Computed values

HSE06 gives tetragonal (P42/nmc) Hf0.5Zr0.5O2 with La on 12.5% of the cation sites, Ti on 6.25% of the cation sites and compensating vacancies on 3.12% of the O sites (stress-free, one quasi-random Hf13Zr13La4Ti2O62 cell) (remark: not checked against measurements; the tetragonal cell is distorted, and is tetragonal only on average) an ε∞ (mean) of 4.54.
PBEsol on r2SCAN geometries predicts that the recoil ejection of AlF from the surface of F/Al(111) at a coverage of 3.6 atoms/nm² (kick along the outward normal to the group AlF as a whole with ligands that it shared with its neighbours, which has 8 Al-Al and 1 F-Al bonds to the surface and whose Al lies 3.72 Å below the highest atom, 0.83 nm² cell at 0 K) (remark: the same calculation in r2SCAN missed its lab check on differences between elements' cohesive energies) has an unrelaxed removal energy of neutral AlF (all atoms fixed) of 3.74 eV.
harmonic transition-state theory on r2SCAN+rVV10//rev-vdW-DF2 gives the reaction AlH3(N(CH3)3)* → AlH3* + N(CH3)3* on Al-terminated θ-CuAl2(001) precovered with 1.1 hfac per nm² (1.83 nm² cell, hfac: hexafluoroacetylacetonate) (remark: the same calculation in rev-vdW-DF2 missed its lab check on clean surfaces' barriers; the saddle has no imaginary mode on a rigid slab; may be too fast, as any rise to the separated fragments isn't counted) a log10 kf(200 °C) in s⁻¹ of 1.1, a log10 kf(300 °C) in s⁻¹ of 3.2, a log10 kf(400 °C) in s⁻¹ of 4.8 and a log₁₀ of the reaction probability per gas-surface collision at 300 °C, without blocking by the layer of 0.0.
RPBE at r2SCAN's lattice predicts that substitutional N paired with substitutional N (NC–NC) in cubic diamond (carbon) (q = 0, point group D3d) has a d_avg(N–C) for the second of two defect N atoms (3 C neighbors) of 1.447 Å and a ⟨d(N–C)⟩ over 3 C neighbors of one of the defect's two N atoms of 1.446 Å.
r2SCAN + one-dimensional multiphonon theory with HSE06 coupling gives Hf on Al's site next to interstitial H in α-Al2O3 (R-3c) (net spin 0 μB at charge 0 and 1 μB at charge -1) (remark: such values missed their lab check badly, and real capture can be far faster) an electron capture cross-section σn at room temperature via direct multiphonon emission, defect charge q = 0 before capture of 1.7e-17 cm².
HSE06 on r2SCAN geometries gives a Ga atom (bonded to 4 O; 3.88 Å from the defect) at interstitial H (charge +1; as a hydroxyl; nearest metals Ga at 2.3 Å, Zn at 2.4 Å, Zn at 2.8 Å, Ga at 3.0 Å and Ga at 3.3 Å) in a-GaZnO (Ga:Zn = 5:1) (remark: such values missed their lab check; a learned potential made the glass) a ⁷¹Ga quadrupole coupling constant (C_Q) of -26.6 MHz.
r2SCAN predicts that an O atom (bonded to 1 In and 3 Zn; 3.47 Å from the defect) at interstitial H (charge +1; as a hydroxyl; nearest metals Zn at 2.3 Å, Zn at 2.5 Å, In at 2.7 Å, In at 2.7 Å and In at 2.7 Å) in amorphous In-Zn oxide (In:Zn = 1:2) (remark: such values missed their lab check; a learned potential made the glass; the sign means little, as η is near 1) has a C_Q(¹⁷O) of 2.49 MHz and an asymmetry parameter η of the electric field gradient tensor of 0.92.
vdW-DF2 gives acetylacetone (enol) adsorbed on TiN(111), with a full layer of F in the places of the next N (adsorbed without dissociation, 1.08/nm²) (remark: not checked against measurements; an idealized termination) a binding energy to the surface (negative if bound) of -0.51 eV.